{"compound": "As2 Rh2 Sr1", "space_group": "P2_1/c, No. 14", "system": "(001) surface plane, 12.6 Å film", "method": "HSE06 hybrid DFT", "remark": "doubtful: it includes the strain energy of another functional's geometry", "surface energy per unit area [J/m^2]": 0.85}